Calculated properties

When the initial uptake of bis(tert-butylimido)bis(dimethylamido)molybdenum after the inhibitor ethanol (100 Pa; a layer with a one-molecule gap in each cell wherever it stays) on clean Mo(110) vs. amorphous SiO2 with 4.1 OH/nm² (precursor supplied at 10 Pa) is calculated with transition-state theory on r2SCAN+rVV10 (no better than guessing on published processes) (remark: this method missed its lab check on sticking probabilities; first steps on ideal surfaces, not a film's selectivity; one patch of a glass that a learned potential made; the slab has a lower form; this approach missed its lab check on selectivity; uptake on Mo(110) is rough; uptake on SiO2 may be too high), the log10 uptake rate on Mo(110) minus log10 uptake rate on SiO2 at 150 °C is -28.1 and the log10 uptake rate on Mo(110) minus log10 uptake rate on SiO2 at 250 °C is -25.0.